Computed values

We ran DFT-LDA on Ba₂CaSi₆ (barium calcium silicide) [P3̄m1] and found that its density of states within about 0.2 eV of the Fermi energy is 0.302 states/eV per atom.
We ran r2SCAN meta-GGA on Heusler Co₂MnSb and found that its total magnetic moment per atom is 1.50 Bohr magnetons per atom.
We ran DFT (PBEsol) on K2TiMoO6 [Amm2] and found that its theoretical lowest direct band-gap energy E_dir is 1.327 eV.
We ran r2SCAN meta-GGA on ordered Ta₀.₅Nb₀.₅O₂ [Pmmm] (+1.2% uniaxial strain along [010]) (remark: doubtful) and found that its strain energy Es is 2.269 meV atom⁻¹.
When La₂YLuO₆ (lanthanum yttrium lutetium oxide) [P3m1] (-3% biaxial strain in the (0001) plane, other dimensions held) is calculated with DFT-LDA, the theoretical lowest direct band-gap energy E_dir is 3.502 eV.
When an ultrathin sheet of SnSeTe is calculated with DFT (PBEsol), the ⟨dNN⟩ is 2.800 angstrom, the distance between the outermost atomic planes is 3.395 angstrom, the cell length a is 3.914 angstrom and the mean distance d_avg of the 6 nearest atoms from the Sn site is 2.829 angstrom.
We ran PET-OMat-S (machine-learned potential) on ordered Mg₀.₅Cd₀.₅S [P3m1] and found that its mean atomic volume is 24.6 A^3/atom.
When ordered GeS₀.₅Se₀.₅ [R3̄m] is calculated with MACE-MPA-0 (machine-learned potential), the softest optical mode frequency at q = 0 (negative if unstable) is -58.83 1/cm.
When RhCo₂Ni intermetallic [P3m1] is calculated with MACE-MPA-0 (machine-learned potential), the mean atomic volume is 12.0 A^3/atom.
We ran r2SCAN meta-GGA on Ca6SiGeN2 [Fm-3m] and found that its density of states within about 0.2 eV of the Fermi energy is 0.768 states/eV per atom, its modulus of rigidity (Hill average) is 41.70 GPa, its isotropic Young's modulus in the Voigt–Reuss–Hill (VRH) scheme is 102.1 GPa, its single-crystal elastic constant C11 is 109.6 GPa, its single-crystal elastic constant C12 is 37.56 GPa and its single-crystal elastic constant C44 is 45.99 GPa.
We ran DFT-LDA on ordered MoS₀.₇₅SeTe₀.₂₅ [Cm] (remark: doubtful: it includes the strain energy of another functional's geometry) and found that its formation energy from the elements is -0.84 eV atom⁻¹.
We ran WC on rhombohedral RbGeI3 [R3m] and found that its theoretical lowest direct band-gap energy E_dir is 0.882 eV.
We ran PET-OMat-S (machine-learned potential) on ordered Sn₀.₅GeSi₁.₅N₄ [C2/m] and found that its formation energy from the elements is -0.31 eV atom⁻¹.
We ran DFT (PBEsol) on Mg₂Pd₃O₈ (magnesium palladium oxide) [P6₃mc] (remark: doubtful) and found that its harmonic average of the effective mass of holes over crystal directions is 3.839 mₑ.
When CuAu-I ordered In₀.₅Ga₀.₅As [P4̄m2] (+0.8% biaxial strain in the (001) plane) is calculated with DFT-LDA, the mean atomic volume is 25.1 A^3/atom.
When Na2HgSiO4 [C2221] is calculated with r2SCAN meta-GGA, the mean atomic volume is 14.4 A^3/atom.